Computed values

A Zn atom (bonded to 4 O at 1.91 to 2.08 Å) in amorphous Ga-Zn oxide (Ga:Zn = 1:2) (defect-free, quenched sample 5) was studied in HSE06 on r2SCAN geometries (remark: such values missed their lab check; a learned potential made the glass), where its electric quadrupole interaction constant C_Q(⁶⁷Zn) equals 22.1 MHz. Within LAK on r2SCAN geometries, a Zn atom (bonded to 4 O; 2.66 Å from the defect) at an O vacancy holding one H (charge +1; as H on metal; the missing O was bonded to 3 In; nearest metals In at 1.9 Å, In at 2.3 Å, In at 2.6 Å, Zn at 3.3 Å and Zn at 3.3 Å) in amorphous In-Zn oxide (In:Zn = 1:1) (remark: such values missed their lab check; a learned potential made the glass; includes a lasting rearrangement of the glass) is found to have an electric quadrupole interaction constant C_Q(⁶⁷Zn) of 22.3 MHz. Within HSE06 on r2SCAN geometries, a Zn atom (bonded to 4 O; 2.97 Å from the defect) at interstitial H (charge -1; as H on metal; nearest metals Zn at 1.6 Å, Zn at 1.7 Å, Zn at 2.7 Å, Zn at 2.9 Å and Zn at 3.0 Å) in a-GaZnO (Ga:Zn = 1:5) (remark: such values missed their lab check; a learned potential made the glass; usually not the lowest form at this charge; includes a lasting rearrangement of the glass) is found to have an electric quadrupole interaction constant C_Q(⁶⁷Zn) of -16.6 MHz. Within HSE06 on r2SCAN geometries, a Zn atom (bonded to 4 O; 3.97 Å from the defect) at an O vacancy (charge 0; the missing O was bonded to 1 In and 3 Zn; nearest metals Zn at 1.3 Å, Zn at 1.5 Å, Zn at 2.1 Å, In at 2.6 Å and In at 3.4 Å) in amorphous In-Zn oxide (In:Zn = 1:5) (remark: such values missed their lab check; a learned potential made the glass; includes a lasting rearrangement of the glass) is found to have an electric quadrupole interaction constant C_Q(⁶⁷Zn) of 23.9 MHz. A Zn atom (bonded to 4 O; 3.77 Å from the defect) at an O vacancy holding one H (charge +1; as H on metal; the missing O was bonded to 1 Ga and 3 Zn; nearest metals Ga at 1.7 Å, Zn at 2.0 Å, Zn at 2.1 Å, Zn at 2.6 Å and Zn at 3.4 Å) in amorphous In-Ga-Zn oxide (In:Ga:Zn = 1:3:6) was studied in DFT (r2SCAN) (remark: such values missed their lab check; a learned potential made the glass), where its electric quadrupole interaction constant C_Q(⁶⁷Zn) equals 14.8 MHz and its EFG asymmetry parameter η equals 0.10. Within HSE06 on r2SCAN geometries, a Zn atom (bonded to 4 O; 3.06 Å from the defect) at an O vacancy with one H 3.6 Å away (charge -1; as H on metal; the missing O was bonded to 3 In; the metals nearest to the vacant site are Ga at 1.7 Å, In at 1.7 Å, In at 2.3 Å, In at 3.1 Å and In at 3.1 Å) in amorphous In-Ga-Zn oxide (In:Ga:Zn = 3:1:1) (remark: such values missed their lab check; a learned potential made the glass; it may ionize in a larger cell; metals trap two of the electrons, and in HSE06 such forms are almost never as stable as charge +1) is found to have an electric quadrupole interaction constant C_Q(⁶⁷Zn) of 17.4 MHz. Within HSE06 on r2SCAN geometries, a Zn atom (bonded to 4 O; 2.42 Å from the defect) at an O vacancy holding one H (charge -1; as H on metal; the missing O was bonded to 2 Ga and 1 Zn; nearest metals Zn at 1.7 Å, Ga at 1.9 Å, Zn at 2.5 Å, Zn at 3.0 Å and Ga at 3.1 Å) in a-GaZnO (Ga:Zn = 1:1) (remark: such values missed their lab check; a learned potential made the glass; metals trap two of the electrons; includes a lasting rearrangement of the glass) is found to have an electric quadrupole interaction constant C_Q(⁶⁷Zn) of -15.6 MHz. Within DFT (r2SCAN), a Zn atom (bonded to 4 O; 3.27 Å from the defect) at an O vacancy with one H 4.1 Å away (charge -1; as H on metal; the missing O was bonded to 1 In and 3 Zn; the metals nearest to the vacant site are In at 1.4 Å, Zn at 1.8 Å, Zn at 2.1 Å, Zn at 2.7 Å and Zn at 3.3 Å) in a-InZnO (In:Zn = 1:3) (remark: such values missed their lab check; a learned potential made the glass; it may ionize in a larger cell; metals trap two of the electrons, and in HSE06 such forms are almost never as stable as charge +1) is found to have an electric quadrupole interaction constant C_Q(⁶⁷Zn) of 19.7 MHz and an EFG asymmetry parameter η of 0.71. A Zn atom (bonded to 4 O; 3.19 Å from the defect) at an O vacancy (charge +2; the missing O was bonded to 2 In and 1 Zn; nearest metals Zn at 2.3 Å, In at 2.3 Å, In at 2.5 Å, Zn at 3.0 Å and Zn at 3.1 Å) in a-InZnO (In:Zn = 5:1) was studied in LAK on r2SCAN geometries (remark: such values missed their lab check; a learned potential made the glass), where its electric quadrupole interaction constant C_Q(⁶⁷Zn) equals 14.4 MHz. Within HSE06 on r2SCAN geometries, a Zn atom (bonded to 4 O; 3.82 Å from the defect) at an O vacancy (charge +2; the missing O was bonded to 2 In and 1 Zn; nearest metals Zn at 2.1 Å, In at 2.4 Å, In at 2.8 Å, Zn at 3.1 Å and Zn at 3.1 Å) in amorphous 2:1:3 indium-gallium-zinc oxide (remark: such values missed their lab check; a learned potential made the glass; includes a lasting rearrangement of the glass) is found to have an electric quadrupole interaction constant C_Q(⁶⁷Zn) of -16.1 MHz. Within HSE06 on r2SCAN geometries, a Zn atom (neighbours O at 1.95, 1.97 and 1.98 Å; H at 1.65 Å; nearest metal In at 2.87 Å; 1.64 Å from the defect) at interstitial H (charge -1; as H on metal; nearest metals Zn at 1.6 Å, In at 2.2 Å, Zn at 2.4 Å, Zn at 3.1 Å and In at 3.3 Å) in a-InZnO (In:Zn = 1:2) (remark: such values missed their lab check; a learned potential made the glass; usually not the lowest form at this charge) is found to have an electric quadrupole interaction constant C_Q(⁶⁷Zn) of -13.0 MHz and an EFG asymmetry parameter η of 0.64. A Zn atom (bonded to 5 O; to 6 O without the defect; 2.43 Å from the defect) at an O vacancy (charge +2; the missing O was bonded to 2 Ga and 1 Zn; nearest metals Zn at 2.4 Å, Ga at 2.5 Å, Ga at 2.8 Å, Ga at 2.9 Å and Zn at 3.3 Å) in amorphous Ga-Zn oxide (Ga:Zn = 2:1) was studied in LAK on r2SCAN geometries (remark: such values missed their lab check; a learned potential made the glass), where its electric quadrupole interaction constant C_Q(⁶⁷Zn) equals 27.1 MHz. Within DFT (r2SCAN), a Zn atom (bonded to 4 O; 3.76 Å from the defect) at interstitial H (charge +1; as a hydroxyl; nearest metals Zn at 2.5 Å, Ga at 2.5 Å, Zn at 2.5 Å, In at 2.7 Å and In at 2.7 Å) in amorphous 2:1:2 indium-gallium-zinc oxide (remark: such values missed their lab check; a learned potential made the glass; includes a lasting rearrangement of the glass) is found to have an electric quadrupole interaction constant C_Q(⁶⁷Zn) of 12.5 MHz and an EFG asymmetry parameter η of 0.69. A Zn atom (bonded to 4 O; to 5 O without the defect; 2.63 Å from the defect) at an O vacancy with one H 3.9 Å away (charge -1; as H on metal; the missing O was bonded to 1 In, 2 Ga and 1 Zn; the metals nearest to the vacant site are Zn at 1.5 Å, Ga at 1.8 Å, Ga at 2.1 Å, Zn at 2.6 Å and In at 3.6 Å) in amorphous 2:3:1 indium-gallium-zinc oxide was studied in LAK on r2SCAN geometries (remark: such values missed their lab check; a learned potential made the glass; metals trap two of the electrons, and in HSE06 such forms are almost never as stable as charge +1), where its electric quadrupole interaction constant C_Q(⁶⁷Zn) equals 35.5 MHz. Within HSE06 on r2SCAN geometries, a Zn atom (bonded to 4 O at 1.87 to 2.10 Å) in amorphous 1:3:2 indium-gallium-zinc oxide (no defects, quench #6) (remark: such values missed their lab check; a learned potential made the glass) is found to have an electric quadrupole interaction constant C_Q(⁶⁷Zn) of -27.3 MHz.